Computed values

## isolated Ag adatom at the B-type step (triangular microfacet) on Re(0001)
transition-state theory on r²SCAN+rVV10 results
remark: this method missed its lab check on barriers
rate per path of descending the step by a hop (25 °C): 5.5e+06 s⁻¹
rate per path of descending the step by a hop (100 °C): 6.2e+07 s⁻¹
rate per path of descending the step by a hop (250 °C): 9.8e+08 s⁻¹
rate per path of descending the step by a hop (400 °C): 4.5e+09 s⁻¹

## the gas-phase oxidative addition MoBr4 + CH4 → MoH(CH3)Br4
ωB97M-V on a saddle from the learned potential OrbMol-v2 results
remark: not checked against measurements; DFT didn't confirm this saddle
transition-state electronic energy relative to the separated reactants (triplet path): 344.3 kJ/mol

## SiO2 on strained Si0.75Ge0.25(001), lattice-matched in-plane to Si, Si dangling bond (backed by two Si and one Ge, a model of the Pb1 centre) with added Cl near the interface, within Si0.75Ge0.25, 1.0 Å from interface no. 1
HSE06 results
remark: one site in one model; shallow levels aren't counted; a lower structure may be missing; its depth differs with its charge
stable charge across the gap of Si0.75Ge0.25: 0.00 e

## the reaction Ni(CH2CHCH2)* → Ni* + CH2CHCH2* on Si-terminated NiSi2(111) precovered with 7.8 Si per nm², 1.15 nm² cell
RPBE//rev-vdW-DF2 results
remark: the surface itself rearranges; the saddle has no imaginary mode on a rigid slab; DFT didn't follow the whole path
activation barrier from the adsorbed reactant: 1.05 eV
reverse activation barrier from the separately adsorbed products: 1.37 eV

## ordered Mg0.125Zn0.875Se in F-43m, Cd-for-Mg substitution (Cd(Mg)), ordered phase of the alloy
DD-RSH-CAM results
distance from the Cd atom to its nearest neighbour, Se (charge 0): 2.59 Å
displacement of the Cd atom from the lattice site (charge 0): 0.02 Å

## bare Co(0001), N atom (in C6H14N; bonded to 2 C, and to 2 Co of the surface) of the adsorbed product of the step SiH3(NiPr2) → SiH3* + NiPr2*, coverage 1.19 per nm²
PBEsol ΔSCF on r²SCAN+rVV10 geometries results
remark: not checked against measurements; the product may have lower forms
core-level N 1s binding-energy shift (relative to N bonded to 2 C and Si in gaseous SiH3(NiPr2), after adding the adsorbate-free surface's work function): -0.85 eV

## amorphous In-Ga-Zn oxide (In:Ga:Zn = 2:3:1), Ga atom (bonded to 4 O at 1.83 to 1.89 Å) (the higher in coupling of 2 such), defect-free, quenched sample 7
LAK on r²SCAN geometries results
remark: such values missed their lab check; a learned potential made the glass
quadrupole coupling C_Q of ⁷¹Ga: 20.7 MHz

## CN on Rh(100), cell cross-section 1.16 nm^2
r²SCAN+rVV10//rev-vdW-DF2 results
mean formation energy per adsorbate (0.9 per nm², against CH4(g), NH3(g) and H2(g)): 1.53 eV
mean formation energy per adsorbate (3.4 per nm², against CH4(g), NH3(g) and H2(g)): 1.58 eV
mean formation energy per adsorbate (5.2 per nm², against CH4(g), NH3(g) and H2(g)): 1.68 eV
mean formation energy per adsorbate (6.9 per nm², against CH4(g), NH3(g) and H2(g)): 1.81 eV
mean formation energy per adsorbate (8.6 per nm², against CH4(g), NH3(g) and H2(g)): 2.31 eV
mean formation energy per adsorbate (10.3 per nm², against CH4(g), NH3(g) and H2(g)): 2.61 eV